Simulation summary

r2SCAN-D4//ωB97X-D3(BJ) run on gas-phase dissociative ionization e⁻ + TiCl4(NMe3) → TiCl4 + NMe3⁺ + 2 e⁻ (remark: not checked against measurements) finished: thermochemical threshold E_th(0 K) = 8.13 eV
B2GP-PLYP-D3(BJ)//ωB97X-D3(BJ) run on the gas-phase ion-pair formation e⁻ + ZnClI → ZnI⁺ + Cl⁻ + e⁻ (remark: not checked against measurements) finished: thermochemical threshold E_th(0 K) = 9.01 eV
CCSD(T)//ωB97X-D3(BJ) run on gas-phase dissociative electron attachment e⁻ + AuMe(CNMe) → Au(CNMe)⁻ (as loosely held pieces) + CH3, CNMe: methyl isocyanide (remark: not checked against measurements) finished: thermochemical threshold E_th(0 K) = 1.59 eV
r2SCAN-D4//ωB97X-D3(BJ) run on gas-phase dissociative ionization e⁻ + AlH(OMe) → Al(OMe)⁺ + H + 2 e⁻ (remark: not checked against measurements) finished: thermochemical threshold E_th(0 K) = 10.16 eV
r2SCAN-D4//ωB97X-D3(BJ) run on the gas-phase dissociative electron attachment e⁻ + As(NMe2) → As⁻ + NMe2 (remark: not checked against measurements; a ground state's spin is unsure) finished: thermochemical threshold E_th(0 K) = 1.30 eV
ωB97M-V//ωB97X-D3(BJ) run on dipolar dissociation (DD) channel e⁻ + RhCl2(OH) → [OH]⁻ + [RhCl2]⁺ + e⁻ (gas phase) (remark: not checked against measurements; a ground state's spin is unsure) finished: thermochemical threshold E_th(0 K) = 10.73 eV
CCSD(T)//ωB97X-D3(BJ) run on dissociative attachment of a free electron to SiH2FCl (gas phase, products SiH2Cl⁻ and F) (remark: not checked against measurements) finished: thermochemical threshold E_th(0 K) = 4.78 eV
r2SCAN-D4//ωB97X-D3(BJ) run on gas-phase dissociative electron attachment e⁻ + GeCl2(NEtMe) → GeCl(NEtMe) + Cl⁻ (remark: not checked against measurements) finished: thermochemical threshold E_th(0 K) = -1.36 eV
PBE0-D3(BJ)//ωB97X-D3(BJ) run on ionizing electron–Mo(C4H6)(CO)2 collision in the gas phase that yields the Mo(C4H6)(CO) cation, a neutral CO fragment and 2 free electrons, ligand: butadiene (remark: not checked against measurements; a ground state's spin is unsure) finished: thermochemical threshold E_th(0 K) = 8.66 eV
r2SCAN-D4//ωB97X-D3(BJ) run on the gas-phase dissociative ionization e⁻ + MoCpF2 → MoF2⁺ + Cp + 2 e⁻ (remark: not checked against measurements; a ground state's spin is unsure) finished: thermochemical threshold E_th(0 K) = 12.34 eV
r2SCAN-D4//ωB97X-D3(BJ) run on dissociative attachment of a free electron to MoH2F (gas phase, products MoH2⁻ and F) (remark: not checked against measurements) finished: thermochemical threshold E_th(0 K) = 4.28 eV
ωB97M-V//ωB97X-D3(BJ) run on formation of the BiI2⁺/I⁻ ion pair in electron collisions with free BiI3 molecules (remark: not checked against measurements) finished: thermochemical threshold E_th(0 K) = 6.70 eV
r2SCAN-D4//ωB97X-D3(BJ) run on gas-phase dissociative ionization e⁻ + Sn(OH)(OiPr) → Sn(OH)⁺ + OiPr + 2 e⁻ (remark: not checked against measurements) finished: thermochemical threshold E_th(0 K) = 10.26 eV
B2GP-PLYP-D3(BJ)//ωB97X-D3(BJ) run on the gas-phase dissociative electron attachment e⁻ + pyrimidine → C4H3N2⁻ (SMILES [c]1cncnc1) + H (remark: not checked against measurements) finished: thermochemical threshold E_th(0 K) = 3.03 eV
B2GP-PLYP-D3(BJ)//ωB97X-D3(BJ) run on (CF3)2COH + H⁻ channel of DEA to gaseous (CF3)2CHOH, parent molecule: hexafluoroisopropanol (remark: not checked against measurements) finished: thermochemical threshold E_th(0 K) = 3.48 eV
B2GP-PLYP-D3(BJ)//ωB97X-D3(BJ) run on formation of the SiBrI⁺/Cl⁻ ion pair in electron collisions with free SiClBrI molecules (remark: not checked against measurements) finished: thermochemical threshold E_th(0 K) = 8.24 eV